Simulation summary

tetragonal Zn2SnSiP4 in I-4, tetragonal by PET-MAD-S 1.6 (machine-learned potential) (remark: without LO-TO splitting) => maximum zone-center phonon frequency (no LO-TO splitting) 433 cm-1
TaNb4W in C2/m by PET-MAD-S 1.6 (machine-learned potential) => transverse wave speed cT in a polycrystalline solid 1.605 km/s, Debye temperature (elastic) 206.8 K
rhombohedral ordered MgSe0.4Te0.6 in R3m, rhombohedral by GGA-PBEsol => atomic volume 30 Å3/atom
monoclinic MgSbO2F in P21/m, monoclinic, +1% uniaxial deformation along [001] by r²SCAN+rVV10 => lowest zone-centre optic mode frequency (negative when imaginary) 89.92 cm-1
rhombohedral Ga3VO7 (gallium vanadium oxide) in R3m, rhombohedral by PBEsol+U (remark: doubtful) => electron effective mass 1.17 m₀
Sn5MgS4Te2 in P3m1 by GGA-PBEsol (remark: doubtful) => cell parameter along the c axis 20.54 angstrom
orthorhombic ordered PbGe0.25Sn0.75 in Amm2, orthorhombic by MACE-MPA-0 (machine-learned potential) => enthalpy of formation 0.2 eV atom⁻¹
monoclinic SrBiS2Cl in C2/m, monoclinic, keeping the CaBiS2Cl lattice by GGA-PBEsol => lowest zone-centre optic mode frequency (negative when imaginary) 27.06 cm-1, average high-frequency dielectric constant 6.210, directionally averaged long-wavelength refractive index 2.492
orthorhombic HfTaNb2C4 (hafnium tantalum niobium carbide) in Cmmm, orthorhombic by SevenNet-l3i5 (machine-learned potential) => atomic volume 12 Å3/atom
monoclinic AgGaS2 (silver gallium sulfide) in Cc, monoclinic by r2SCAN meta-GGA => enthalpy of formation -0.6 eV atom⁻¹; vs experiment: AgGaS2 (I-42d): formation enthalpy = -302.8 kJ/mol (298 K, EMF)
monoclinic CsNaK2I4 (cesium sodium potassium iodide) in P2/m, monoclinic by SevenNet-l3i5 (machine-learned potential) => lowest zone-centre optic mode frequency (negative when imaginary) 17.14 cm-1
orthorhombic ZrMoSi (zirconium molybdenum silicide) in Fmmm, orthorhombic by PET-OMAD-S (machine-learned potential) => lowest zone-centre optic mode frequency (negative when imaginary) 137.3 cm-1
tetragonal Pd3Au intermetallic in I4/mmm, tetragonal, biaxially strained by -2.25% in the (100) plane, cell otherwise fixed by r²SCAN+D3(BJ) => N(E) within ~0.2 eV of EF 1.384 states/eV per atom, average Fermi velocity 2.661 10⁵ m/s, strain energy per atom 20.29 meV atom⁻¹, half-trace of the in-plane stress tensor (compression negative) -10.07 GPa
rhombohedral In3Ga2Tl2P7 (indium gallium thallium phosphide) in R3m, rhombohedral by MS2 => computed direct gap Eg,dir 0.305 eV
wurtzite MgTe in P63mc, -0.75% biaxial strain in the (0001) plane by HSE12s => computed electronic band gap 3.4 eV; vs experiment: unstrained MgTe (β, wurtzite, P63mc): band gap = 3.49 eV (direct)
monoclinic BiSbSTeSe in Cm, monoclinic, biaxially strained by +2% in the (100) plane, cell otherwise fixed by r²SCAN+D3(BJ) => strain energy per atom 6.184 meV atom⁻¹, half-trace of the in-plane stress tensor (compression negative) 1.568 GPa
Ge2Bi2S2Te3 in R3m by rVV10 => lowest zone-centre optic mode frequency (negative when imaginary) 27.76 cm-1
rhombohedral PbIrF6 (lead iridium fluoride) in R-3, rhombohedral by r2SCAN meta-GGA => atomic volume 16 Å3/atom
tetragonal CoCuAl intermetallic in I4mm, tetragonal, -3.6% [110] uniaxial strain, lateral dimensions fixed by GGA-PBEsol (remark: without LO-TO splitting) => maximum zone-center phonon frequency (no LO-TO splitting) 360 cm-1
orthorhombic CaAuLi intermetallic in Imm2, orthorhombic by PET-OMAD-S (machine-learned potential) => compression modulus 41 GPa
monoclinic Mg4AsPN6 in Cm, monoclinic by r2SCAN meta-GGA => hole effective mass mh* harmonically averaged over directions 1.343 m₀, maximum phonon frequency at Γ (simulation cell) 969.0 cm-1, ΔH_mix relative to Mg2PN3 (Cmc21) and Mg2AsN3 (Cmc21) 6.321 meV atom⁻¹
tetragonal NiAu intermetallic in P4/nmm, tetragonal by DFT-LDA => total magnetic moment per atom 0.2 μ_B/atom
cubic V6AlSb (vanadium aluminum antimonide) in Pm-3, cubic by PBEsol+DMFT => largest long-lived d-shell local moment in the paramagnetic state 0.358 μB, largest equal-time local magnetic moment of any d shell 1.932 μB, ratio of the quasiparticle effective mass to the band mass 1.373
orthorhombic ordered Sc0.4In0.6N in Imm2, orthorhombic by GGA-PBEsol => atomic volume 15 Å3/atom